Calculated properties

HCl/Ge(100) at a coverage of 1.6 HCl per nm² (starting from the clean p(2×2) buckled-dimer surface), recoil ejection of H from the surface, primary knock-on atom H, 0.51 Å deeper than the outermost atom, 1 H–Ge bond to the slab, directed along the normal toward vacuum, 1.28 nm² cell, 0 K | r2SCAN meta-GGA | length of its H-Ge bond to the surface (before the kick) 1.54 Å | Bader charge of the kicked H (before the kick) -0.25 e